We ran r2SCAN meta-GGA on NdCrO3 (Pnma) and found that its smallest commensurate supercell area on Fe(001) with at most 2% strain is 147 Å² and its misfit strain for the best simple lattice match to Fe(001) is 5.5 %.

We ran r2SCAN meta-GGA on CrO (chromous oxide) (P4/mmm) and found that its smallest commensurate supercell area on Fe(001) with at most 2% strain is 115 Å² and its misfit strain for the best simple lattice match to Fe(001) is 3.1 %.